Simulation summary

compound & space group & system & method & d$_{min}$(Er–Te), q = 0 [Å] & off-center displacement of Er (charge state 0) [Å] \\
\hline
BiSbTe3 & P2/m & Er on Bi's site, an ordered alloy & r²SCAN+rVV10 & 3.06 & 0.16 \\